Computed values

GaN channel with a Si₀.₆Mg₀.₄O₀.₉₇N₀.₄₂ dielectric; dielectric-dependent PBE0 (remark: a learned potential made the glass); computed E_g (insulator): 6.201 eV
Cmce BaSiN₂(010) on a R-3m KLaTe₂(11-20) substrate; r2SCAN+rVV10 with HSE06 band edges; ΔE_v (BaSiN₂ relative to KLaTe₂): -0.25 eV; ΔE_c (BaSiN₂ relative to KLaTe₂): 1.93 eV
F-43m CuBr(100) on a P-4m2 Ga₂AsP(001) [zincblende (100)] substrate, coincidence cell 4; HSE06 (remark: not checked against measurements); ΔE_v (CuBr relative to Ga₂AsP): 0.35 eV; ΔE_c (CuBr relative to Ga₂AsP): 0.76 eV
Nb₃In on ZnTe(001); r2SCAN with HSE06 band edges (remark: this method failed its lab check); E_c − E_F at the interface: 1.25 eV; E_F − E_v at the interface: 0.71 eV
Ni₃Si on Si(110), with Y segregation; r2SCAN with HSE06 band edges (remark: this method failed its lab check); E_c − E_F at the interface: 0.30 eV; E_F − E_v at the interface: 0.82 eV
Pm-3m CsHgF₃(100) covered by P-3m1 ZrSe₂(0001); r2SCAN+rVV10; separation work: 0.45 J/m^2; minimum distance across the interface d_min: 2.73 angstrom; interface dipole Δ: -0.67 eV
H impurity in Ir at T = 550 K; r2SCAN; free energy of solute segregation to grain boundaries: -0.563 eV; segregation energy at the most favorable site: -0.922 eV; lattice volume expansion per solute atom: 2.617 Å^3
Fm-3m MgO(100) covered by Pbcn V₂C(111); r2SCAN+rVV10 (remark: this method failed a lab check: work of separation); separation work: 1.55 J/m^2